First-principles data

Formula & Symmetry & Theory & Remark & ΔH_f [eV atom⁻¹] \\
\hline
AgCo3Ta2 & R-3m & GGA-PBE & - & 0.15 \\
Gd5Si3C & P6_3/mcm & PBE+U & - & -0.53 \\
CoMnSSe & P-6m2 & GGA-PBE & doubtful & -0.29 \\
Ga5InAs3P3 & P3m1 & PET-OMat-S+D3(BJ) (machine-learned potential) & - & -0.28 \\